Simulation summary

α-cristobalite SiO2(101) with 4.9 single silanols per nm², reaction Ta-O-H* + AlMe3 → Ta-O-AlMe2* + CH4 (next cycle's ligand exchange; following O-H* + TaCl5 → O-TaCl4* + HCl and then O-TaCl4* + H2O → O-TaCl3(OH)* + HCl and then O-TaCl3(OH)* + H2O → O-TaCl2(OH)2* + HCl and then O-TaCl2(OH)2* + H2O → O-TaCl(OH)3* + HCl and then O-TaCl(OH)3* + H2O → O-Ta(OH)4* + HCl; the grafted Ta is bonded to one O and one OH of the surface), 1.63 nm² cell / HSE06-D3(BJ)//r2SCAN+rVV10 (remark: not checked against measurements) / adsorption energy prior to reaction (negative values indicate binding) -1.49 eV / ΔE_rxn (separated reactants → separated products) -2.65 eV / ΔE from infinitely separated reactants to infinitely separated products for the best of the sites tested -2.78 eV / energy of reaction with all products still adsorbed, relative to the isolated reactants -2.74 eV / E_des of the gas-phase product 0.10 eV
Ge(110), with one H on each top Ge atom, etch step (*Ge)(*GeH)2GeH + I(g) → (*Ge)(*GeH)2Ge• + HI(g) (I• taking H), 1.36 nm² cell / rev-vdW-DF2//r2SCAN+rVV10 (remark: not checked against measurements; without the halogen atom's spin-orbit coupling) / pre-reaction adsorption energy (negative = favorable) -0.82 eV / ΔE (separated reactants → separated products) -0.39 eV
Si(110), with one H on each top Si atom, etch step Br2(g) → Br (held as an anion, near the surface but with no covalent bond to it) + Br (on a further Si and its neighbour Si), with the surface's Si-Si parted (the first reaction of Br2 near the Si-Si chain bond of (*Si)(*SiH)2SiBr), 1.25 nm² cell / rev-vdW-DF2//r2SCAN+rVV10 (remark: not checked against measurements) / pre-reaction adsorption energy (negative = favorable) -0.38 eV / reaction energy from separated reactants to product 0.15 eV
β-Si3N4(0001), surface coverage 6.0 NH2 nm⁻² and 6.0 NH nm⁻², reaction CoCp(CO)2 → Co(C5H5)(CO)* + CO (neutral ligand's displacement), 1.50 nm² simulation cell / RPBE//r2SCAN+rVV10 (remark: not checked against measurements) / adsorption energy prior to reaction, negative for binding 0.24 eV / ΔE_rxn from the separated reactants to the separated products 1.75 eV / E(adsorbed products) − E(separated reactants), before desorption 1.86 eV / desorption energy of the gas-phase product -0.11 eV